Calculated properties

formula	case	functional	remark	core-level N 1s binding-energy shift (relative to N bonded to H and 2 C in gaseous pyrrole, after adding the adsorbate-free surface's work function) [eV]
bare (110) face of RuAl	N atom (bonded to H and 2 C, and to Al of the surface) of intact adsorbed pyrrole, surface coverage 1.00 nm⁻²	PBEsol ΔSCF on r2SCAN+rVV10 geometries	not checked against measurements	-1.72